DFT results

Cu(111) surface, bare before 9.1 Cl per nm² were added, one impact of a neutral 15 eV Ar atom, incident along the normal, aimed at a point 0.1 Å from the highest atom, which is Cl, on a line that passes 0.11 Å from Cl 1.6 Å above the top and 1.10 Å from Cu 0.4 Å below the top, slab at 0 K, depths below the host's highest atom, negative above it | r²SCAN molecular dynamics (remark: one trajectory, not a mean) | kinetic energy of the projectile (at 92 fs): 1.01 eV | kinetic energy of the projectile (at 118.8 fs): 1.06 eV
adsorbate-free Mo(110), C atom (bonded to 3 H and C; C-C 1.52 Å) of intact adsorbed Hf(OEt)4, coverage 0.65 per nm² | r²SCAN on r²SCAN+rVV10 geometries | Bader charge of C (ground state): 0.05 e
α-cristobalite SiO$_2$(101) surface with 4.9 single silanol groups per nm², C atom (in C8H24GeO2SbSi2; bonded to 3 H and Si; one of 6 alike) of the adsorbed product of the step O-Ge(OMe)3* + Sb(SiMe3)3 → O-Ge(OMe)2(Sb(SiMe3)2)* + SiMe3(OMe) (earlier: Ge(OMe)4 binds at O-H and loses OMe as MeOH), coverage 0.61 per nm² | HSE06 ΔSCF on r²SCAN+rVV10 geometries (remark: not checked against measurements; the product may have lower forms; less sure, as electrons probably drifted into a level that the hole pulls down) | core-level C 1s binding-energy shift (relative to C bonded to 3 H and Si in gaseous Sb(SiMe3)3): 0.17 eV
dissociation of adsorbed CHCCHCHCC into adsorbed CCCHCHCC and H on Rh(100) | r²SCAN+rVV10//rev-vdW-DF2 (remark: not checked against measurements) | reaction energy (each species adsorbed separately): 0.01 eV
YAG (Y3Al5O12) (space group Ia-3d), Ir on Y's site | DFT-r2SCAN (remark: the spin is unsure) | unpaired electrons (charge +3): 1 | unpaired electrons (charge +2): 0.0 | unpaired electrons (charge +1): 1 | unpaired electrons (charge -1): 1 | unpaired electrons (charge -2): 0.0 | local moment on the Ir atom (charge +3, in its PAW sphere): 0.42 μB
NiCl$_2$(10$\bar{1}$4) with a single extra NiCl$_2$ formula unit, reaction Ni* + Cl* + HI(g) → NiI* + HCl(g) at the added Ni atom (originally bonded to 4 Cl), 1.44 nm² cell | HSE06-D3(BJ)//r²SCAN+rVV10 (remark: not checked against measurements) | reaction energy of the ligand's uptake: -0.36 eV
reaction Ir(EtCp)(chd)* → Ir(EtCp)* + chd* on Ir(211) precovered with 5.5 H per nm², 1.82 nm² cell, chd: 1,3-cyclohexadiene | r²SCAN+rVV10//rev-vdW-DF2 (remark: the same calculation in rev-vdW-DF2 missed its lab check on clean surfaces' barriers; an adsorbate's ring lies on the surface, and has nearly left its metal; DFT didn't follow the whole path; the saddle is mainly another motion than the bond's breaking) | activation barrier from the adsorbed reactant: 1.57 eV
ZrB2 (space group P6/mmm), Sb on B's site, rich limits set by the pure elements or spontaneous vacancies, ignoring other compounds | RPBE on r²SCAN geometries (remark: not checked against measurements; may not be converged with the cell's size) | solution energy (Zr-rich, Sb from bulk Sb): 5.97 eV | solution energy (B-rich, Sb from bulk Sb): 7.47 eV
SnSSe-over-ZrSe$_2$ heterostructure (S-Sn-Se upward) with a top-layer displacement of 5/6 along the long cell diagonal relative to AbC CbA stacking, sites lettered from the bottom, anions in capitals, strained to a common lattice, AbC AcB is at 1/3 | r²SCAN+rVV10 (remark: not checked against measurements) | energy relative to AbC AcB stacking: 52.91 meV per unit cell | interlayer spacing between the facing atomic planes: 3.448 Å | electrostatic potential step (vacuum above minus below): 331.9 mV
boron arsenide (space group No. 216), Li_i at the B-terminated core of the 30° Shockley partial, Burgers vector 1/6⟨112⟩, line along ⟨110⟩, glide plane (111), core structure: glide set, with its core atoms paired along the line, one defect per 13.5 Å of line | DFT-r2SCAN (remark: this method missed its lab check in Si; the clean dislocation would itself be charged; includes the potential of a charged line, which depends on the cell) | binding energy to the dislocation (positive if they attract, charge +1): 1.02 eV
IGZO (space group No. 10), gallium-on-zinc antisite defect complexed with a zinc-on-gallium antisite defect (Ga$_{Zn}$–Zn$_{Ga}$), with its cations ordered, net spin 1 μB at charge +1 and 0 μB at charge 0, in a metastable form at charge +1 | DD-r²SCAN (remark: such barriers missed their lab check, and real ones can be far lower) | classical capture barrier from the configuration-coordinate curves (electron capture at charge +1): 0.75 eV
CoCl$_2$(10$\bar{1}$4) facet, reaction Co* + 2 Cl* + 2 N2H4(g) → Co vacancy + CoCl2(N2H4)2(g) at a top Co atom (originally bonded to 5 Cl), 1.49 nm² cell | r²SCAN+rVV10 (remark: not checked against measurements; another spin state is close in energy) | overall reaction energy per atom removed: 0.17 eV